{"compound": "CoIn2", "space_group": "Cmc21", "system": "at 7.5 GPa", "method": "hybrid DFT (HSE06)", "remark": "doubtful: it includes the strain energy of another functional's geometry", "enthalpy with the Fddd phase taken as zero [meV/atom]": 101.6}